First-principles data

DFT-HSE06 gives tellurium incorporated on the oxygen sublattice (Te_O) in baddeleyite-type hafnium oxide (O site with 3 Hf ligands, mean bond length 2.08 Å, net spin moment 0 μB when the charge is +2 and 1 μB when it is +1) (remark: it has rearranged away from the named sites; one charge is never the lowest (negative U); the host also self-traps holes; such energies were too low in their lab check) a vertical emission energy if radiative (hole capture at charge +1) of 1.50 eV and a vertical photoionization energy (hole release from charge +2) of 4.88 eV.
DD-r²SCAN predicts that tantalum incorporated on the silicon sublattice (Ta_Si) in beta-silicon nitride (net magnetization 1 μB (q = 0), 0 μB (q = -1)) (remark: the spin is unsure; a lower electronic state was found; such values missed their lab check) has a vertical emission energy if radiative (electron capture at charge 0) of 0.94 eV, a vertical photoionization energy (electron release from charge -1) of 3.25 eV, a vertical emission energy if radiative (hole capture at charge -1) of 3.71 eV and a vertical photoionization energy (hole release from charge 0) of 6.01 eV.
DFT-HSE06 gives molybdenum incorporated on the gallium sublattice (Mo_Ga) in wurtzite gallium nitride (net magnetization 1 μB (q = +2), 2 μB (q = +1)) (remark: such energies were too low in their lab check) a vertical emission energy if radiative (electron capture at charge +2) of 1.32 eV, a vertical photoionization energy (electron release from charge +1) of 2.58 eV, a vertical emission energy if radiative (hole capture at charge +1) of 0.63 eV and a vertical photoionization energy (hole release from charge +2) of 1.89 eV.